transition-state theory on optB88-vdW//r2SCAN+rVV10 (no better than guessing on published processes) run on Ru(0001) (bare) versus SiOCH, represented by methylated amorphous SiO2 with 2.8 Si–CH3 and 1.4 OH per nm², initial uptake of tricarbonyl(trimethylenemethane)ruthenium after the inhibitor butylamine (100 Pa; a layer with a one-molecule gap in each cell wherever it stays), precursor gas at 10 Pa (remark: r2SCAN+rVV10 missed its lab check on sticking probabilities; first steps on ideal surfaces, not a film's selectivity; one patch of a glass that a learned potential made; the slab may have a lower form; this approach missed its lab check on selectivity; uptake on Ru(0001) may be too high; uptake on SiOCH may be too low) finished: log10 of the uptake rate on Ru(0001) over that on SiOCH (150 °C) = 8.2